According to optB88-vdW//rev-vdW-DF2, cyclopentadienyl adsorbates on the Si/Ti-terminated Ti5Si3(0001) surface (surface cell area 1.44 nm²) (remark: not checked against measurements; the surface itself rearranges; a forced packing, past saturation) has an average formation energy per adsorbate at a coverage of 4.9 nm⁻², relative to gas-phase CH4 and H2 of 5.30 eV.